When orthorhombic Mg2Hg2STe3 in Pmm2 is calculated with MACE-MPA-0 (machine-learned potential), the B0 is 37 GPa. When rhombohedral ZnHfN2 in R-3m is calculated with GGA-PBEsol, the B0 is 210 GPa. When tetragonal Sr2WMoO8 in I-4 is calculated with GGA-PBEsol, the B0 is 71 GPa. We ran Stillinger-Weber (force field) on rhombohedral Cd2Zn2SSe3 in R3m and found that its B0 is 65 GPa. When tetragonal CaSnS2 in P4/mmm is calculated with DFT-LDA, the B0 is 66 GPa. We ran GGA-PBEsol on AuAg4Sn in C2/m and found that its B0 is 113 GPa. We ran GGA-PBEsol on tetragonal CoPd8 in I4/mmm and found that its B0 is 205 GPa. When cubic Mg6NPSb2 in Fm-3m is calculated with GGA-PBEsol, the B0 is 67 GPa.